| crystal | case | method | result |
|---|---|---|---|
| gaseous NbOF2 | name: difluorooxoniobium | ωB97M-V//ωB97X-D3(BJ) | Nb 4d contribution to the hole orbital after ionisation without geometry relaxation 63 %; Nb 5s contribution to the hole orbital after ionisation without geometry relaxation 22 %; O 2p contribution to the hole orbital after ionisation without geometry relaxation 5 %; F 2p contribution to the hole orbital after ionisation without geometry relaxation 4 %; fraction of the vertically ionized orbital outside the occupied free-atom shells 6 %; √⟨r²⟩ of the orbital emptied upon vertical ionization 1.4 angstrom |
| gaseous Nb(NMe2)3 | name: tris(dimethylamido)niobium | ωB97M-V//ωB97X-D3(BJ) | Nb 4d contribution to the hole orbital after ionisation without geometry relaxation 83 %; Nb 5s contribution to the hole orbital after ionisation without geometry relaxation 6 %; √⟨r²⟩ of the orbital emptied upon vertical ionization 1.5 angstrom |
| gaseous NbF2Cl2 | name: dichlorodifluoroniobium | ωB97M-V//ωB97X-D3(BJ) | Nb 4d contribution to the hole orbital after ionisation without geometry relaxation 65 %; Cl 3p contribution to the hole orbital after ionisation without geometry relaxation 22 %; F 2p contribution to the hole orbital after ionisation without geometry relaxation 5 %; fraction of the vertically ionized orbital outside the occupied free-atom shells 7 %; √⟨r²⟩ of the orbital emptied upon vertical ionization 1.6 angstrom |
| gaseous Nb(NtBu)Cl | name: (tert-butylimido)chloroniobium | ωB97M-V//ωB97X-D3(BJ) | Nb 4d contribution to the hole orbital after ionisation without geometry relaxation 86 %; Cl 3p contribution to the hole orbital after ionisation without geometry relaxation 7 %; fraction of the vertically ionized orbital outside the occupied free-atom shells 5 %; √⟨r²⟩ of the orbital emptied upon vertical ionization 1.4 angstrom |
| gaseous NbFCl3 | name: trichlorofluoroniobium | ωB97M-V//ωB97X-D3(BJ) | Nb 4d contribution to the hole orbital after ionisation without geometry relaxation 64 %; Cl 3p contribution to the hole orbital after ionisation without geometry relaxation 25 %; fraction of the vertically ionized orbital outside the occupied free-atom shells 6 %; √⟨r²⟩ of the orbital emptied upon vertical ionization 1.6 angstrom |
| gaseous NbOBr2 | name: dibromooxoniobium | ωB97M-V//ωB97X-D3(BJ) | Nb 4d contribution to the hole orbital after ionisation without geometry relaxation 71 %; Nb 5s contribution to the hole orbital after ionisation without geometry relaxation 16 %; Br 4p contribution to the hole orbital after ionisation without geometry relaxation 6 %; fraction of the vertically ionized orbital outside the occupied free-atom shells 5 %; √⟨r²⟩ of the orbital emptied upon vertical ionization 1.4 angstrom |